{"formula": "InGaZnO4 (amorphous, quench rate = 3 K/ps)", "case": "In atom (neighbours O at 2.12, 2.13, 2.16, 2.18 and 2.23 Å; nearest metal Zn at 2.90 Å; 4.95 Å from the defect) at an O vacancy (charge +1; the missing O was bonded to 1 In, 1 Ga and 1 Zn; nearest metals Ga at 1.9 Å, In at 2.1 Å, Zn at 2.2 Å, Ga at 3.6 Å and Ga at 3.7 Å)", "xc": "LAK on r2SCAN geometries", "remark": "a learned potential made the glass; this form is never the stable one in HSE06", "s-orbital spin population in the atom's PAW sphere [electrons]": 0.004, "on-site p spin magnetisation within the PAW radius [electrons]": 0.002, "d component of the site-projected spin magnetisation (PAW sphere) [electrons]": 0.000}